DFT results

| crystal | symmetry | system | theory | remark | result |
|---|---|---|---|---|---|
| W | Im-3m | randomly placed Ti atoms on W sites, 12.0 per 100 lattice sites | DFT (PBEsol) | - | mass density 18.0 g/cm^3; volume dilatation referred to a perfect lattice of as many sites (uncertain by no less than 0.5 percentage points) -0.3 % |
| MgSe₈Zn₇ | F-43m | Y replacing Zn, ordered alloy, Wyckoff position 4b coordinated by 4 Se atoms at 2.47 Å on average, using elemental reservoirs | hybrid DFT (HSE06) | a hybrid suits this metal reservoir poorly; not checked against measurements | defect formation energy at mid-gap -1.91 eV; energetically most favorable charge state, Fermi level halfway between VBM and CBM 1 e; formation energy at the VBM for charge state +1 -3.15 eV |